compound, space group, case, theory, remark, surface energy γ [J/m²]
HfIr(1 0 1) surface, Cmcm, -, r2SCAN, -, 2.08
Y₂Pd₆B(1 1 1) surface, Fm3̄m, -, r2SCAN, -, 1.22
Zr₂CrAl₃(123̄2) surface, R3̄m, -, r2SCAN, -, 1.89
Ba₃Ta₆Si₄O₂₆(101̄0) surface, P6̄2m, -, r2SCAN, perhaps lowered by a distortion, 1.52
Na₂₃Sb₇S₃₁(1 1 0) surface, C2, -, r2SCAN, -, 0.22
Ho₂ScNi₂(101̄1) surface, R3̄, spin polarization neglected, r2SCAN, -, 1.12
iron palladium(1 0 3) surface, P4/nmm, -, r2SCAN, -, 1.80
Mn11Fe2Co25, P-1, (100) surface, r2SCAN, -, 2.62
CsRuIrAs2, I-4m2, (001) surface, r2SCAN, -, 0.32
Li11CuMo6O24, P1, (1-10) surface, r2SCAN, -, 0.45
YGa₂(101̄2) surface, P6/mmm, -, r2SCAN, -, 1.39
Cu₄Mo₅O₁₇(0 0 1) surface, P1̄, -, r2SCAN, -, 0.42
Ni₄Al₇Se₂(0001) surface, P3̄m1, -, r2SCAN, -, 0.03
SrCaYBiO6, P-1, (1-12) surface, r2SCAN, -, 1.18
ZrNiB₂(1 5 1) surface, Cmcm, spin polarization neglected, r2SCAN, -, 2.71
Ba₃HfO₅(1 0 0) surface, P4/mmm, -, r2SCAN, -, 0.92
Cs₂CuPdI₅(1 1 1) surface, P4/mmm, another termination, r2SCAN, perhaps lowered by a distortion, 0.15
SrCaBiTaO₆(1 0 1̄) surface, P2₁, -, r2SCAN, -, 0.77
Ir₆BeZnGa₄(1 0 6) surface, P4mm, -, r2SCAN, -, 1.86
TaNbB₂(1 1 3) surface, Amm2, -, PBEsol, -, 3.69
ScMoN₂(101̄2) surface, P6₃/mmc, -, r2SCAN, -, 0.99
CsCa₃O(1 0 4) surface, P4/nmm, -, r2SCAN, perhaps lowered by a distortion, 0.14
TeSe₃(022̄1) surface, P3₁21, -, r²SCAN+rVV10, -, 0.23
Mg₁₅BeSnSi₁₅As₃₂(0 1 1̄) surface, P1, -, r2SCAN, -, 0.75